Formula  Symmetry  Case  Method  Remark  E$_{surf}$ [J m-2]
Be$_3$Cu (001) surface  C2/m, No. 12  12.8 Å film  DFT-PBEsol  doubtful: it includes the strain energy of another functional's geometry  2.33
D019 Mg$_3$Sn (0001) surface  -  12.9 Å film  DFT-r2SCAN  -  0.54